hydroxylated (-111) surface of monoclinic ZrO2, with 4.5 bridging OH groups per nm², reaction [C2H5O]* + HfCl4 → Cl* + [C2H5O]HfCl3* at a full inhibitor layer of ethanol (bound by EtOH + OH* → C2H5O* + H2O; 4.5 per nm²), 1.33 nm² cell, gas at 10 Pa by transition-state theory on HSE06-D3(BJ)//r²SCAN+rVV10 (remark: not checked against measurements; from a constrained structure, not a true saddle; with estimated vibrations) => log10 of the reaction probability at 250 °C 0.0
RhSi (space group Pnma), interstitial N, most stable site, N next to 3 Si and 1 Rh, N taken from NH3 with release of H2 by r²SCAN+rVV10 on rescaled r²SCAN geometries (remark: not checked against measurements) => E_sol (no ZPE) 2.99 eV, solution energy with zero-point vibrational energy (ZPVE) evaluated at the r2SCAN level 2.58 eV